{"compound": "RuAl", "space_group": "Pm-3m", "system": "Cr on Al's site", "method": "PBEsol on r²SCAN geometries", "remark": "not checked against measurements", "solution energy (against bulk Cr and bulk Al) [eV]": 1.22}
{"compound": "α-quartz SiO2 (0001) face, 9.7 geminal silanols per square nanometre, after adding 0.7 HF units per square nanometre", "system": "recoil ejection of SiF(OH) from the surface, T = 0 K, supercell area 1.44 nm², one trajectory following a 18.82 eV outward normal recoil of the whole SiF(OH) species, with its Si atom 3.17 Å deeper than the topmost atom and 2 Si–O bonds to the surface", "method": "r²SCAN molecular dynamics", "remark": "may be off, as the trajectory didn't conserve energy well", "angle of its flight from the normal (as the SiFO(OH) comes clear) [degrees]": 35, "kinetic energy of its lateral motion (as the SiFO(OH) comes clear) [eV]": 0.40, "kinetic energy of its rotation and vibration (as the SiFO(OH) comes clear) [eV]": 1.02, "kinetic energy of the slab (as the SiFO(OH) comes clear) [eV]": 5.28, "largest displacement in the slab (as the SiFO(OH) comes clear) [Å]": 1.70}
{"compound": "(111) face of bare gold", "system": "ordered monolayer of the carboxylic acid C7HF5O2 (R-COOH → RCOO* + ½ H2, R = pentafluorophenyl)", "method": "rev-vdW-DF2", "remark": "not checked against measurements; without the herringbone reconstruction; a small difference, which magnifies errors", "reaction energy per added molecule (on going from 2.75 to 3.43 per nm², negative if favourable) [eV]": -0.8, "reaction energy per added molecule (on going from 3.43 to 3.92 per nm², negative if favourable) [eV]": -0.8}
{"compound": "near-interface Ge vacancy in SiO2/Si0.5Ge0.5(001) (Si0.5Ge0.5 pseudomorphic to Si)", "system": "2.0 Å inside the Si0.5Ge0.5 at interface 2, a site bonded to 1 Ge and 3 Si, Fermi level at Si0.5Ge0.5 VBM, with Ge as reservoir", "method": "HISS", "remark": "one site in one model; the defect moves or rebonds away from this site; not converged with the cell's size; not checked against measurements", "formation energy (charge +2) [eV]": 4.10, "formation energy (charge +1) [eV]": 3.50}
{"compound": "SiH(CH3)3 on N(CH3)2-precovered Mo(110) (4.5 N(CH3)2/nm²)", "system": "1.12 nm² surface supercell", "method": "RPBE//rev-vdW-DF2", "remark": "the same calculation in rev-vdW-DF2 missed its lab check on clean surfaces", "adsorption energy (negative if bound) [eV]": 0.21}
{"compound": "zinc blende gallium arsenide", "space_group": "No. 216", "system": "Ga_As-N_As, charge -1, spin 1/2, about C1 symmetry, nucleus: Ga with 3 As at 2.44 to 2.48 Å and 1 Ga at 2.50 Å, 2.5 Å from the atom with the most spin", "method": "DD-PBE0 on HSE06 geometries", "net spin on the atom (in its Voronoi cell) [electrons]": 0.165}
{"compound": "diffusion of the pair of substitutional Al and a vacancy on Si sites along the Σ5 (310)[001] symmetric tilt grain boundary in fluorite CoSi2", "method": "DFT (PBEsol)", "remark": "not checked against measurements; a lower path may exist", "migration barrier (along [001]) [eV]": 2.06, "migration barrier (along [1-30]) [eV]": 2.06, "migration barrier in the easiest direction minus the bulk's [eV]": 0.21, "migration barrier in the easiest direction minus the bulk's, plus the segregation energy [eV]": -1.68}
{"compound": "amorphous Al3O3N", "system": "reaction Al-N + H2 → Al-H + H-N of one molecule with one Al-N bond, at one 1.85 Å bond picked as typical, with the attacked Al bonded to 2 O and 2 N, and the leaving N to 4 Al at angles of 85°, 107° and 125° to the bond, at the transition state", "method": "r²SCAN+rVV10", "remark": "a learned potential made the glass; other bonds change too; the attacked bond doesn't fully break", "imaginary wavenumber with the rest of the glass held still [cm-1]": 300, "distance from the attacked Al to the leaving N [Å]": 2.01, "distance from the attacked Al to the molecule's attacking H [Å]": 2.29, "distance from the molecule's attacking H to the transferred H [Å]": 1.12, "distance from the leaving N to the transferred H [Å]": 1.19}
{"compound": "a-Ga-Zn-O (Ga:Zn = 1:5) containing an O_i defect", "system": "site where the 0 charge state forms a peroxide anion, one O coordinated to three Zn at 2.02, 2.03 and 2.10 Å, the other to two Zn at 1.96 and 2.16 Å", "method": "HISS", "remark": "a learned potential made the glass; not checked against measurements, and a related check on crystals missed; a single hole may be bound too weakly; one site in one model; a lower form exists; includes a lasting rearrangement of the glass", "transition level below conduction band (-1/-2) [eV]": 1.99, "transition level above valence band (-1/-2) [eV]": 1.38}
{"compound": "product complex of the gas-phase ligand exchange Ru(Me-amd)2(CO)2 + SiH(CH3)3 → RuH(Me-amd)(CO)2 + Si(CH3)3(N(C(CH3)(NCH3))(CH3))", "system": "singlet; Me-amd: N,N'-dimethylacetamidinate", "method": "ωB97M-V//ωB97X-D3(BJ)", "remark": "not checked against measurements", "enthalpy at 298 K relative to the separated reactants [kJ/mol]": -72.0}
{"compound": "interstitial O at the Σ5 (310)[001] symmetric tilt grain boundary in fcc Cu", "system": "GB area per O atom 0.20 nm², pulled perpendicular to the GB at 0 K with Poisson contraction suppressed, GBs spaced 12 Å apart in a 40-site bicrystal of minimum transverse size 3.6 Å", "method": "DFT (r2SCAN)", "remark": "a rearranged structure's, as it gave way in part first, so it may depend much on the loading steps", "mean lateral stress (at the highest normal stress, tension positive) [GPa]": 9.4, "shear stress on the boundary plane (at the highest normal stress) [GPa]": 0.0}
{"compound": "baddeleyite-type hafnium oxide", "system": "Sn_Hf-H_i, total magnetic moment 0 μB for q = -1 and 1 μB for q = -2, metastable configuration at q = -2", "method": "r²SCAN + one-dimensional multiphonon theory with HSE06 coupling", "remark": "one charge is never the lowest (negative U); the pair isn't bound at some charges; such values missed their lab check badly, and real capture can be far faster", "direct multiphonon capture cross-section at 300 K (electron capture at charge -1) [cm²]": 7.7e-19}